{"formula": "HfF4 surface with (-111) orientation", "case": "top Hf atom (originally bonded to 6 F) carrying 2 CH3 (the surface has 2 F fewer), 1.78 nm² surface cell", "xc": "r²SCAN+rVV10", "Bader charge on Hf [e]": 2.65, "total Bader charge of the ligands [e]": -1.06, "displacement of the Hf atom away from the surface [Å]": 0.04, "minimum bond length of the Hf atom to the surface [Å]": 2.06, "number of unbroken bonds between the Hf atom and the surface": 4}